Simulation summary

rev-vdW-DF2 gives CH₂C(O)CHC(CH₂)O* → CH₂C(O)CHC(CH)O* + H* on Ru(0001) precovered with 3.9 O/nm² (1.02 nm² cell) (remark: the layer rearranges into a higher form than its reference, and a lower one may exist) a breaking C-H bond distance at the TS of 1.69 Å, a magnitude of the TS imaginary frequency with the slab atoms held fixed of 635 cm⁻¹, a q_Bader(ads) at the TS of -1.11 e and a ZPE correction to E_a,fwd of -0.17 eV.